an O vacancy in a stack of amorphous HfO2 between TiN(001) electrodes with 5.2 more O per nm², 4.2 Å from the electrode's outer plane at interface 1, in the amorphous HfO2, at a site bonded to 4 Hf, 8.6×10¹³ per cm² | LAK (remark: one site in one model) | number of electrons donated to the metal gate by the defect, Bader partitioning 0.74
oxygen vacancy defect in an amorphous HfO2 capacitor with top and bottom TaN(001) electrodes and 4.8 more oxygen atoms per nm², in a-HfO2, 5.7 Å from the outermost atomic plane of the electrode at interface 1, coordinated by 3 Hf, 8.0×10¹³ cm⁻² | LAK (remark: one site in one model; only metastable here; another charge is nearly as low; unstable Bader basins) | number of electrons donated to the metal gate by the defect, Bader partitioning -0.02
interstitial O in a stack of amorphous Al2O3 between Ru(0001) electrodes, 1.4 Å from the electrode's outer plane at interface 2, 10.5×10¹³ per cm² | DFT-HSE06 (remark: one site in one model; run without spin) | number of electrons donated to the metal gate by the defect, Bader partitioning -1.05 | qB(O), the net Bader charge -1.34 e
an O vacancy in a stack of amorphous ZrO2 between TiN(001) electrodes, 4.1 Å from the electrode's outer plane at interface 1, in the amorphous ZrO2, at a site bonded to 4 Zr, 8.6×10¹³ per cm² | LAK (remark: one site in one model; includes another atom's leaving its site; the defect moves or rebonds away from this site) | number of electrons donated to the metal gate by the defect, Bader partitioning 0.93
V_O in an Mo(110)/a-SiO2/Mo(110) stack with 1.8 extra O atoms per nm², distance to the outermost electrode plane 1.6 Å, interface 2, neighbours: 3 Mo, 1 Si, sheet density 8.9×10¹³ cm⁻² | LAK (remark: one site in one model; only metastable here) | number of electrons donated to the metal gate by the defect, Bader partitioning 0.40
Y replacing Al in the TiN(001) / a-Al2O3 / TiN(001) stack with 5.2 O atoms per nm² in excess, 3.6 Å from the electrode's outer plane at interface 1, in the amorphous Al2O3, at a site bonded to 1 N + 5 O, 8.6×10¹³ per cm² | DFT-HSE06 (remark: one site in one model; the defect moves or rebonds away from this site) | number of electrons donated to the metal gate by the defect, Bader partitioning -0.15 | qB(Y), the net Bader charge 2.32 e
interstitial F in a stack of orthorhombic Hf0.5Zr0.5O2 between TiN(111) electrodes, 1.1 angstrom from the electrode's outer atomic plane at interface no. 1, 6.3×10¹³ per square centimetre | DFT-r2SCAN (remark: one site in one model) | number of electrons donated to the metal gate by the defect, Bader partitioning -0.42 | d_min of the F atom (bond to Zr) 2.16 Å | qB(F), the net Bader charge -0.84 e
N_O in the Ti3AlC(001)/m-HfO2(001)/Ti3AlC(001) stack, distance to the outermost electrode plane 1.7 Å, interface 1, neighbours: 2 Hf, 1 Ti, sheet density 7.5×10¹³ cm⁻² | DFT-HSE06 (remark: one site in one model; the defect moves or rebonds away from this site; run without spin) | number of electrons donated to the metal gate by the defect, Bader partitioning -0.82 | qB(N), the net Bader charge -2.04 e
La on Hf's site in a stack of monoclinic HfO2(010) between W(110) electrodes, z = 2.6 Å from the electrode's outer plane, interface 1, 5 O coordination, 9.4×10¹³ cm⁻² | DFT-r2SCAN (remark: one site in one model) | number of electrons donated to the metal gate by the defect, Bader partitioning -0.34 | d_min of the La atom (bond to O) 2.23 Å | qB(La), the net Bader charge 1.94 e
F_O in the W(110)/a-Al2O3/W(110) stack with 6.2 excess O per nm², in a-Al2O3, 8.6 Å from the outermost atomic plane of the electrode at interface 1, coordinated by 3 Al, 8.8×10¹³ cm⁻² | LAK (remark: one site in one model; unstable Bader basins) | number of electrons donated to the metal gate by the defect, Bader partitioning 0.50 | qB(F), the net Bader charge -0.93 e
Ta replacing Al in the TaN(001) / a-Al2O3 / TaN(001) stack with 4.8 O atoms per nm² in excess, z = 2.4 Å from the electrode's outer plane, interface 1, 4 O coordination, 8.0×10¹³ cm⁻² | DFT-PBEsol (remark: one site in one model) | number of electrons donated to the metal gate by the defect, Bader partitioning 0.87 | qB(Ta), the net Bader charge 2.78 e
an O vacancy in a stack of amorphous SiO2 between TaN(001) electrodes with 4.0 more O per nm², 2.2 Å from the electrode's outer plane at interface 1, at a site bonded to 1 Si + 1 Ta, 8.0×10¹³ per cm² | DFT-HSE06 (remark: one site in one model) | number of electrons donated to the metal gate by the defect, Bader partitioning 0.27
interstitial N in a stack of amorphous HfO2 and amorphous SiO2 between TiN(001) electrodes with 1.7 more O per nm², 2.1 Å from the electrode's outer plane at interface 1 (with the amorphous HfO2), 8.6×10¹³ per cm² | DFT-PBEsol (remark: one site in one model; the defect moves or rebonds away from this site) | number of electrons donated to the metal gate by the defect, Bader partitioning -1.20 | qB(N), the net Bader charge -1.54 e
Si on Hf's site in a stack of amorphous HfO2 between Pt(111) electrodes, in a-HfO2, 3.2 Å from the outermost atomic plane of the electrode at interface 1, coordinated by 6 O, 9.9×10¹³ cm⁻² | DFT-r2SCAN (remark: one site in one model) | number of electrons donated to the metal gate by the defect, Bader partitioning -0.04 | d_min of the Si atom (bond to O) 1.7 Å | qB(Si), the net Bader charge 3.31 e
C_O in the Ru(0001)/a-SiO2/Ru(0001) stack with 1.1 excess O per nm², distance to the outermost electrode plane 1.1 Å, interface 1, neighbours: 1 Ru, 1 Si, sheet density 10.5×10¹³ cm⁻² | LAK (remark: one site in one model; the defect moves or rebonds away from this site) | number of electrons donated to the metal gate by the defect, Bader partitioning -0.09 | qB(C), the net Bader charge -1.41 e
Al on Zr's site in a stack of orthorhombic Hf0.5Zr0.5O2 between W(001) electrodes with 6.0 more O per nm², 7-fold O-coordinated site in o-Hf0.5Zr0.5O2, 3.1 Å from the outer electrode plane at interface 1, 7.5×10¹³ cm⁻² | DFT-HSE06 (remark: one site in one model) | number of electrons donated to the metal gate by the defect, Bader partitioning -0.37 | qB(Al), the net Bader charge 2.57 e